First-principles data

[DFT (PBEsol)] perovskite SrZrO3 with 2 In for Zr and 1 O vacancy in 8 formula units, lowest arrangement found, stress-free, space group Pm (remark: not checked against measurements): lowest optical phonon frequency ω(Γ) for the 39-atom cell with no LO-TO correction = 62 cm^-1, highest zone-centre optical phonon frequency in the 39-atom cell without LO-TO splitting = 764 cm^-1
[DFT (PBEsol)] anatase TiO2:V,N (1 V replacing Ti, 1 N replacing O, 16-formula-unit cell), lowest-energy configuration found, zero stress, space group Pm (remark: not checked against measurements): lowest optical phonon frequency ω(Γ) for the 48-atom cell with no LO-TO correction = 68 cm^-1, highest zone-centre optical phonon frequency in the 48-atom cell without LO-TO splitting = 1000 cm^-1
[DFT (PBEsol)] perovskite-structured KNbO3, (110) film, +2% epitaxial strain, P1 structure (remark: not checked against measurements; functionals give different space groups; one mode may be slightly unstable): lowest optical phonon frequency ω(Γ) for the 20-atom cell with no LO-TO correction = 112 cm^-1, highest zone-centre optical phonon frequency in the 20-atom cell without LO-TO splitting = 868 cm^-1
[DFT (PBEsol)] layered perovskite Sr5Ti4O13 (Ruddlesden-Popper type) with Sn occupying 2 of the Ti sites in every 2 formula units, lowest arrangement found, stress-free, space group Cc (remark: not checked against measurements): lowest optical phonon frequency ω(Γ) for the 44-atom cell with no LO-TO correction = 44 cm^-1, highest zone-centre optical phonon frequency in the 44-atom cell without LO-TO splitting = 801 cm^-1
[DFT (PBEsol)] perovskite SrZrO3:Mg,Nb (1 Mg_Zr + 2 Nb_Zr per 8 f.u.), stress-free P-1 cell, most stable atomic arrangement found (remark: not checked against measurements): lowest optical phonon frequency ω(Γ) for the 40-atom cell with no LO-TO correction = 67 cm^-1, highest zone-centre optical phonon frequency in the 40-atom cell without LO-TO splitting = 796 cm^-1